Simulation summary

Cd₂SSe (R3m, no. 160), ε_biax = +1.5% in the (0001) plane by PBE+D3 → hole conductivity effective mass (directional harmonic mean) 0.204 mₑ, strain energy per atom 3.245 meV per atom, mean in-plane stress σ∥ (positive = tensile) 1.257 GPa
ZrPtS2Se2, sheet by PBEsol → hole conductivity effective mass (directional harmonic mean) 0.751 mₑ
HS (P4₁2₁2, no. 92) by rev-vdW-DF2 (remark: doubtful) → hole conductivity effective mass (directional harmonic mean) 2.966 mₑ
Sc₃InAl₂N₆ (P4mm, no. 99) by PBE (remark: doubtful) → hole conductivity effective mass (directional harmonic mean) 0.572 mₑ
RbLiTa2O6 (R32), at 10 GPa by PBEsol → hole conductivity effective mass (directional harmonic mean) 1.557 mₑ
InGa₃Se₄ (P3m1, no. 156) by PBEsol+D3 → hole conductivity effective mass (directional harmonic mean) 0.154 mₑ
B₂NP (P-6m2, no. 187), at 3 GPa by r2SCAN+D3(BJ) → hole conductivity effective mass (directional harmonic mean) 0.109 mₑ
NbVO5 (Cm), +2.25% shear strain between [010] and [100] by PBE (remark: doubtful) → hole conductivity effective mass (directional harmonic mean) 2.228 mₑ
10H-ZnS (P63mc) by PBEsol → hole conductivity effective mass (directional harmonic mean) 0.388 mₑ; vs observed: ZnS (phase not stated): hole mass 0.58 m_e
SnGa₄Se₇ (Pc, no. 7), +0.5% [001] uniaxial strain by PBEsol (remark: doubtful) → hole conductivity effective mass (directional harmonic mean) 1.372 mₑ
willemite-II Si3N4 (I-43d), -4.5% biaxial strain in the (110) plane by GLLB-SC (remark: doubtful) → hole conductivity effective mass (directional harmonic mean) 1.298 mₑ
SnGeSi₆O₁₆ (C2, no. 5), +2% biaxial strain in (010), no Poisson relaxation by PBE+D3(BJ) → hole conductivity effective mass (directional harmonic mean) 2.871 mₑ